DFT results

| formula | case | method | remark | minimum Nb-C distance from the solute [angstrom] | minimum Nb-Mo distance from the solute [angstrom] | Bader charge on the Nb solute atom [e] | magnetic moment of the Nb solute (Hirshfeld) [Bohr magnetons] | Voronoi volume of the Nb solute [Å³] |
|---|---|---|---|---|---|---|---|---|
| Nb solute at the Mo(110)∥BLG coincidence-lattice interface | lowest-energy configuration, one solute atom per 1.12 nm² of interface, 16:22 surface-cell coincidence, in-plane rotation of 6.2°, in-plane strains of -0.1% and -2.6% in the graphene | r²SCAN+rVV10 | an idealized interface, with no sites tried inside the graphene | 2.44 | 2.78 | 0.87 | 0.00 | 15.9 |